{"compound": "α-Al2O3", "space_group": "R-3c", "system": "Ge on Al's site next to a vacancy of O, charge -2, spin 1/2, about C1 symmetry, nucleus: O with 4 Al at 1.86 to 1.96 Å, 3.0 Å from the atom with the most spin", "method": "DFT-HSE06", "net p spin on the atom (in its PAW sphere) [electrons]": 0.010}
{"compound": "*AlH(CH3)2Br → *Al(CH3)2Br + *H on Al3Ta(110) (Al-terminated)", "method": "rev-vdW-DF2", "remark": "this method missed its lab check", "activation barrier from the adsorbed reactant [eV]": 0.35}
{"compound": "Rh", "space_group": "Fm-3m", "system": "open step along [11-2] on the (111) surface, unreconstructed, one layer high, from the vicinal (243) surface with terraces 8.0 Å wide", "method": "DFT-PBEsol", "remark": "such dipoles came out smaller than the few measured ones", "step dipole moment per period (positive if it lowers the work function) [D]": 0.373}
{"compound": "amorphous indium gallium zinc oxide with an atomic ratio of In:Ga:Zn = 1:3:2", "system": "O atom (bonded to 1 In, 2 Ga and 1 Zn; 3.14 Å from the defect) at an O vacancy (charge 0; the missing O was bonded to 1 In, 1 Ga and 1 Zn; nearest metals Zn at 1.5 Å, Ga at 1.6 Å, In at 2.5 Å, Ga at 3.1 Å and Ga at 3.1 Å)", "method": "DFT-r2SCAN", "remark": "not checked against measurements; a learned potential made the glass; with the core hole its sign may differ", "initial-state O 1s binding-energy shift (relative to its element's mean in the defect-free film) [eV]": 0.22, "initial-state O 1s binding-energy shift (relative to the same atom without the defect) [eV]": 0.13}
{"compound": "amorphous ternary oxide containing gallium and zinc in a mole ratio of 1 to 2", "system": "Ga atom (bonded to 5 O at 1.89 to 2.12 Å), defect-free, melt-quenched sample 1", "method": "r2SCAN with semicore states", "remark": "such values missed their lab check; a learned potential made the glass", "quadrupole coupling C_Q of ⁷¹Ga [MHz]": -25.3}
{"compound": "tungsten film strained to the in-plane lattice constant of bare ZrN(100)", "method": "r2SCAN+rVV10", "biaxial misfit strain (positive if stretched) (against its own bcc (100)) [%]": 2.4}
{"compound": "Rh monomer at an A step (square microfacet) on Ir(111)", "method": "transition-state theory on RPBE with r2SCAN+rVV10's prefactor", "remark": "the same calculation in r2SCAN+rVV10 missed its lab check on barriers", "rate per path of hopping along the step's foot (25 °C) [s⁻¹]": 0.0039, "rate per path of hopping along the step's foot (100 °C) [s⁻¹]": 4.4, "rate per path of hopping along the step's foot (250 °C) [s⁻¹]": 13000, "rate per path of hopping along the step's foot (400 °C) [s⁻¹]": 1.1e+06}
{"compound": "the product complex of the gas-phase reaction Al(CH3CH(CH3)O)(CH3)2 + Si(OH)2(OSiH3)2 → Al(OSi(OH)(OSiH3)2)(CH3)2 + CH3CH(CH3)OH", "system": "singlet; second reactant: a molecular model of a geminal silanol; surface modeled: silica", "method": "ωB97M-V//ωB97X-D3(BJ)", "remark": "not checked against measurements", "enthalpy at 298 K relative to the separated reactants [kJ/mol]": -153.8}
{"compound": "CpNi(allyl)/SiH4 thermal ALD process for NiSi2 on Si-terminated NiSi2(111)", "system": "doses: 10 Pa for 2 s then 100 Pa for 10 s, with 5 s purges", "method": "a mean-field microkinetic model on r2SCAN+rVV10//rev-vdW-DF2 (worse than guessing on published processes)", "remark": "this model missed its lab check; growth from the precursor alone may be false; the model has no sink for the precursor's carbon, so any that stays limits growth; a dose's limit may be the assumed depth at some temperatures", "lowest temperature of the ALD window (scanned from 50 to 400 °C) [°C]": 350}
{"compound": "Si0.5Ge0.5(100)-(2×1), with one H on each dimer atom", "system": "reaction Ge-H* + Si2H6 → Ge-SiH2(SiH3)* + H2, 1.22 nm² cell", "method": "r2SCAN+rVV10", "remark": "this method missed its lab check on barriers; one random arrangement of the alloy", "activation barrier (from the adsorbed state) [eV]": 2.00, "transition-state energy (relative to the separated reactants) [eV]": 1.64}
{"compound": "the gas-phase dissociation ZrCl2(OtBu) → ZrCl2 + OtBu", "method": "r2SCAN-D4//ωB97X-D3(BJ)", "remark": "not checked against measurements", "bond dissociation energy at 0 K [eV]": 5.25}
{"compound": "gas-phase DI channel e⁻ + OsO3F2 → 2e⁻ + OsO2F2⁺ + O", "method": "r2SCAN-D4//ωB97X-D3(BJ)", "remark": "not checked against measurements", "thermochemical threshold energy at 0 K [eV]": 14.23}
{"compound": "CO adsorbed on the Ni/Si-terminated NiSi(111) surface", "method": "r2SCAN+rVV10//rev-vdW-DF2", "remark": "the same calculation in rev-vdW-DF2 missed its lab check on binding energies", "harmonic free energy of adsorption at 10 Pa (200 °C) [eV]": 0.09, "harmonic free energy of adsorption at 10 Pa (300 °C) [eV]": 0.33, "harmonic free energy of adsorption at 10 Pa (400 °C) [eV]": 0.56}
{"compound": "polar orthorhombic (Pca21) Hf0.5Zr0.5O2 with Ga on 6.25% of the cation sites and Ta on 6.25% of the cation sites", "system": "unstressed, one Hf14Zr14Ga2Ta2O64 SQS, uniform polarization inversion, SA-type oxygen displacement across the cation planes, Pbcm structure on the path", "method": "HSE06 on r2SCAN+rVV10 geometries", "calculated band gap (at the transition state) [eV]": 5.3}
{"compound": "single Cu adatom on the Mo(110) surface whose outermost layer is one-quarter Si", "method": "DFT-PBEsol", "remark": "not checked against measurements; the added element's arrangement is assumed", "hopping diffusion barrier in the easiest direction [eV]": 0.396, "barrier for exchange with a surface atom [eV]": 0.827}
{"compound": "insertion channel of the gas-phase SiCl2 + SiCl(CH3)3 reaction leading to CH3SiCl(CH3)SiCl2CH3", "method": "ωB97M-V//ωB97X-D3(BJ)", "remark": "this method missed its lab check on activation energies", "activation enthalpy at 298 K (from separated reactants, singlet path) [kJ/mol]": 113.1}
{"compound": "amorphous InGaZnO4 of low density (5.53 g/cm³)", "system": "In atom (neighbours O at 2.05, 2.15, 2.17 and 2.21 Å; H at 1.81 Å; nearest metal Zn at 3.20 Å; 1.81 Å from the defect) at an O vacancy holding one H (charge +1; as H on metal; the missing O was bonded to 2 In and 1 Zn; nearest metals In at 1.9 Å, In at 2.0 Å, In at 3.2 Å, Zn at 3.4 Å and In at 3.4 Å)", "method": "DFT-r2SCAN", "remark": "not checked against measurements; a learned potential made the glass; includes a lasting rearrangement of the glass; without the cell's charged background, about 0.2 eV higher per unit of positive charge; with the core hole its sign may differ", "initial-state In 1s binding-energy shift (relative to its element's mean in the defect-free film) [eV]": 0.10, "initial-state In 1s binding-energy shift (relative to the same atom without the defect) [eV]": 0.06}
{"compound": "tantalum disilicide", "space_group": "P6222", "system": "Ni_Si", "method": "DFT-r2SCAN", "Bader charge of Ni [e]": -0.45, "magnetic moment of Ni [μB]": 0.0, "relaxation volume [Å³]": 0.1, "shortest Ni-Si distance [Å]": 2.44, "shortest Ni-Ta distance [Å]": 2.65}
{"compound": "amorphous ternary oxide containing indium and gallium in a mole ratio of 1 to 5", "system": "O atom (bonded to 2 In and 2 Ga; to 1 In and 2 Ga without the defect; 3.86 Å from the defect) at an O vacancy holding one H (charge +1; as H on metal; the missing O was bonded to 3 Ga; nearest metals Ga at 2.0 Å, Ga at 2.2 Å, Ga at 2.7 Å, Ga at 3.0 Å and Ga at 3.3 Å)", "method": "LAK on r2SCAN geometries", "remark": "such values missed their lab check; a learned potential made the glass; includes a lasting rearrangement of the glass; the sign means little, as η is near 1", "quadrupole coupling C_Q of ¹⁷O [MHz]": -1.79}
{"compound": "substitutional W on Si sites at the (112)[1-10] symmetric tilt grain boundary of C11b-MoSi2", "system": "0.82 nm² per solute atom", "method": "DFT-r2SCAN", "remark": "not checked against measurements", "Rice-Wang change in the work of separation per solute atom (negative if embrittling) (solute at its most stable site on either fracture surface) [eV]": 0.08, "change in the work of separation per area (solute at its most stable site on either fracture surface) [J/m²]": 0.02, "free-surface segregation energy from a substitutional site in bulk MoSi2 (negative if bound) (solute at its most stable site on either fracture surface) [eV]": -2.44}
{"compound": "coincidence interface of tetragonal WSi2(110) with N-terminated TiN(111)", "system": "4:9 surface unit cells, twist angle 0.2°, in-plane strain in TiN of 1.2% and 0.4%", "method": "DFT-r2SCAN", "remark": "this method missed its lab check; an idealized interface; a lower structure may exist", "work of adhesion [J/m²]": 2.51, "work of separation (each face keeping its interfacial atoms) [J/m²]": 3.21}
{"compound": "HZO", "space_group": "Pc", "system": "Cu_Hf, polar orthorhombic phase, Hf and Zr in alternate (001) planes, charge -2, spin 1/2, about C1 symmetry, nucleus: Zr with 7 O at 2.02 to 2.37 Å, 3.62 Å from the atom with the most spin", "method": "PBEsol on HSE06 geometries", "remark": "not checked against measurements", "quadrupole coupling eQVzz/h of ⁹¹Zr [MHz]": 26.2}
{"compound": "atomic O adsorbate on non-crystalline SiO2 with 4.1 OH per nm²", "system": "θ = 0.69 nm⁻²", "method": "rev-vdW-DF2//r2SCAN+rVV10", "remark": "the same calculation in r2SCAN+rVV10 missed its lab check; distant slab atoms move, so it may depend on the cell's size; one small patch, and a learned potential made the glass; the surface is metastable, as it has a lower form; a bond of the surface opens", "adsorption energy (negative if bound) [eV]": -2.23, "adsorption energy (against half a free O2 molecule) [eV]": 0.85}
{"compound": "amorphous indium gallium zinc oxide with an atomic ratio of In:Ga:Zn = 2:1:2", "system": "O atom (bonded to 3 In and 1 Zn; to 2 In and 2 Zn without the defect; 2.89 Å from the defect) at an O vacancy (charge +2; the missing O was bonded to 1 In and 3 Zn; nearest metals Zn at 1.8 Å, Zn at 2.7 Å, In at 3.1 Å, Zn at 3.5 Å and Ga at 3.6 Å)", "method": "DFT-r2SCAN", "remark": "such values missed their lab check; a learned potential made the glass; includes a lasting rearrangement of the glass", "quadrupole coupling C_Q of ¹⁷O [MHz]": -2.73, "field-gradient asymmetry η": 0.72}